Computed values

compound  symmetry  case  method  remark  result
ordered Hf₀.₅Zr₀.₅Mo₂  F4̄3m  -  DFT-r2SCAN  -  D(E) averaged from about 0.4 eV below to about 0.4 eV above EF 0.548 states/eV per atom
Sc₂CuS₃Se  P6̄m2  As dopant on a Se site, site fraction 1/4  PBE+D3(BJ)  -  D(E) averaged from about 0.4 eV below to about 0.4 eV above EF 0.398 states/eV per atom; spin polarization near EF -30.41 %; M_tot per cell 2.28 Bohr magnetons; highest spin moment of any atom 0.227 Bohr magnetons
ScAuSi  P6̄m2  In dopant on an Au site, site fraction 1/8  DFT-r2SCAN  -  D(E) averaged from about 0.4 eV below to about 0.4 eV above EF 0.427 states/eV per atom
TaMoS₂Te₂  P3m1  -  r2SCAN+rVV10  doubtful  D(E) averaged from about 0.4 eV below to about 0.4 eV above EF 0.419 states/eV per atom
WTi₅C₆  P1̄  -  DFT-PBE  -  D(E) averaged from about 0.4 eV below to about 0.4 eV above EF 0.268 states/eV per atom
Ge₄Si₃C  R3m  neutral missing Ge atom (site 4 of 4), 32-atom supercell  DFT (LDA)  -  D(E) averaged from about 0.4 eV below to about 0.4 eV above EF 0.192 states/eV per atom
TiHfCN  P4mm  P dopant on a N site (next to 1 Hf and 5 Ti), site fraction 1/8  DFT-PBEsol  -  D(E) averaged from about 0.4 eV below to about 0.4 eV above EF 0.264 states/eV per atom
NiSi  Pmmn  neutral O in an interstitial position, 32-atom supercell  r2SCAN+rVV10  -  D(E) averaged from about 0.4 eV below to about 0.4 eV above EF 0.271 states/eV per atom
Zr₂TiPtSi₄  Pm  -  PBEsol+SOC  -  D(E) averaged from about 0.4 eV below to about 0.4 eV above EF 0.546 states/eV per atom
LaRu₂As₂  I4/mmm  -  DFT-PBEsol  -  D(E) averaged from about 0.4 eV below to about 0.4 eV above EF 0.529 states/eV per atom
SbAs  C2/m  -  DFT-PBE  -  D(E) averaged from about 0.4 eV below to about 0.4 eV above EF 0.171 states/eV per atom
GaAlNAs  Pmm2  -  DFT-r2SCAN  -  D(E) averaged from about 0.4 eV below to about 0.4 eV above EF 0.121 states/eV per atom